GGA-PBEsol gives orthorhombic ordered Mo0.5W0.5C (Pmm2, No. 25) (1/1 SL) (remark: doubtful) a total EPC strength λ of 0.165 and an electronic mean free path at T = 300 K of 22.98 nm.
r2SCAN meta-GGA gives cubic lithium metal (Im-3m, No. 229) (input structure in space group I-43d) a total EPC strength λ of 0.431 and an electronic mean free path at T = 300 K of 12.92 nm. In the lab, Li (phase not stated) shows an electron–phonon coupling constant of 0.45 (point-contact (transport-like) lambda, free-electron model, point-contact spectroscopy).
r2SCAN meta-GGA predicts that cubic Laves phase Rh2La has a total EPC strength λ of 0.308 and an electronic mean free path at T = 300 K of 6.782 nm.
r2SCAN meta-GGA gives fluorite-type cobalt disilicide (at p = 2 GPa) a total EPC strength λ of 0.380 and an electronic mean free path at T = 300 K of 11.41 nm.